DFT results

## hafnium oxide [Pca21, no. 29], hydrogen–scandium defect pair (H_{i}–Sc_{Hf}), charge -1, spin 1/2, about C1 symmetry, nucleus: Hf with 7 O at 2.04 to 2.26 Å, 2.6 Å from the atom with the most spin
HSE06 results
remark: this charge is never the stable one; the electron may be partly the host's own
net spin within the atom's Voronoi cell: 0.190 electrons
PAW-sphere s spin population of the atom: 0.002 electrons
p contribution to the site's PAW-sphere spin magnetisation: 0.005 electrons
d-orbital spin population in the atom's PAW sphere: 0.172 electrons

## 4H-SiC [P63mc], Al on Si's site next to Al on Si's site, 4H polytype, charge 0, spin 1, on the quasi-cubic site of Si and the quasi-cubic site of Si, about Cs symmetry, nucleus: Si with 4 C at 1.86 to 1.89 Å, 3.57 Å from the atom with the most spin, mean of 2 alike
PBEsol on HSE06 geometries results
remark: the ground state is unsure; probably depends on the cell's size
net spin within the atom's Voronoi cell: 0.004 electrons